anatase HfO2 in I41/amd, neutral O vacancy, 30-atom cell, O-rich by PBE (remark: doubtful: it includes the strain energy of another functional's geometry) => formation energy E_f 6.4 eV
Ta2O5 in Cmmm, N substituting for O (site 1 of 3), 10% N by LDA => calculated largest eigenvalue gap in the neighborhood of the Fermi level 0.889 eV, calculated energy separation between the highest filled and lowest empty states 0.198 eV [experiment: Ta2O5 (phase not stated): band gap 4.0 eV (n-type)]
α-cristobalite GeO2 in P41212, (001) surface, 10.8 Å film by SCAN => conduction band minimum below the vacuum level 5.6 eV
ordered W0.5Mo0.5Se2 in Pmma, orthorhombic, freestanding sheet, N = 2 layers by r2SCAN+D3(BJ) (remark: doubtful) => CBM effective mass 0.68 m0
NbWC in P3m1, (11-20) surface, 4.6 Å film by LDA => average DOS within approximately ±0.2 eV of the Fermi level 0.909 states/eV per atom
MgZnO2 in Cmmm, (010) surface, 11.8 Å film by PBE+D3 => surface energy γ 3.5 J m⁻²
NbSSe in R3m, rhombohedral, freestanding sheet, N = 4 layers by PBE => average DOS within approximately ±0.2 eV of the Fermi level 0.887 states/eV per atom
Ga2Al2N3As in P3m1, trigonal, mercury substitutional on aluminum (next to 4 N), 1 of 8 replaced by PBE => average DOS within approximately ±0.4 eV of the Fermi level 0.081 states/eV per atom